gallium nitride in #186, periodically ordered alloy containing 1 Sc_Ga per 2 Ga lattice sites, B4 (wurtzite) lattice, electrically neutral P3m1 cell of GaScN2, layered ordering with all-Sc (0001) planes, [-12-10] shear deformation on (10-10), all other stresses held at zero
functional: r²SCAN
energy increase ΔE relative to the unsheared crystal at 1.4% shear strain: 0.6 meV/atom
energy increase ΔE relative to the unsheared crystal at 3.5% shear strain: 3.6 meV/atom
energy increase ΔE relative to the unsheared crystal at 7% shear strain: 13.9 meV/atom
energy increase ΔE relative to the unsheared crystal at 10.5% shear strain: 30.1 meV/atom
energy increase ΔE relative to the unsheared crystal at 14% shear strain: 50.4 meV/atom
energy increase ΔE relative to the unsheared crystal at 17.5% shear strain: 73.1 meV/atom

β-Si3N4(0001) with 6.0 NH2 and 6.0 NH per nm², band of the antisymmetric N-H stretch of NH2 bonded to Si (one mode per cell) at the reacting site before the step N-HfCl3* + NH3 → N-HfCl2(NH2)* + HCl (earlier: HfCl4 binds at N-H and loses Cl as HCl), 1.5 nm² cell
functional: r2SCAN+rVV10
remark: such values missed their lab check in r2SCAN+rVV10
ω_harm: 3641 cm⁻¹
Morse-corrected vibrational frequency: 3483 cm⁻¹
harmonic freq. (deuterated, H → D): 2684 cm⁻¹

lithium niobate in #161, structure type LiNbO3, compressive load ∥ [0001], other σ_ij = 0
functional: r²SCAN
[2-1-10] lateral strain at a longitudinal compressive strain of 0.8%: 0.2 %
[2-1-10] lateral strain at a longitudinal compressive strain of 2%: 0.5 %
[2-1-10] lateral strain at a longitudinal compressive strain of 4%: 1.1 %
[2-1-10] lateral strain at a longitudinal compressive strain of 6%: 1.6 %
[2-1-10] lateral strain at a longitudinal compressive strain of 8%: 2.3 %
[2-1-10] lateral strain at a longitudinal compressive strain of 10%: 2.9 %

oxygen adatom on free-standing single-layer 1T-PtSe2
functional: HSE
remark: not checked against measurements
binding energy of the free neutral atom to the sheet (positive if bound): 3.00 eV